First-principles data

crystal; space group; system; functional; remark; surface energy σ [J/m²]
Ga2NAs; P3m1; (11-20) surface, 5.4 Å film; DFT-LDA; doubtful: it includes the strain energy of another functional's geometry; 0.66